Simulation summary

Crystal; Symmetry; Theory; Result
Ag3Au4Sn2; No. 2; r²SCAN; heat of formation -0.03 eV/atom
TmZn5; No. 194; r²SCAN; "C11 167 GPa; C12 61.5 GPa; C13 48.2 GPa; C33 175 GPa; C44 45.5 GPa"